4H-carborundum (space group #186), Al_{Si}–O_{C} center, 4H polytype, -1 charge state, C1 symmetry / DFT-r2SCAN (remark: the structure may be metastable in r2SCAN) / mean separation of the defect's oxygen atom from 2 neighbouring silicon atoms 1.733 Å / total spin magnetic moment 0 μB